{"formula": "AgGaSnSe4", "sg": "I-4", "xc": "G0W0@r2SCAN", "least direct gap by G0W0 from r2SCAN [eV]": 1.98, "excess of the least direct gap over the band gap by G0W0 from r2SCAN [eV]": 0.00}
{"formula": "CaTiB4", "sg": "P6/mmm", "xc": "DFT-PBE", "formation energy [eV per atom]": -0.60}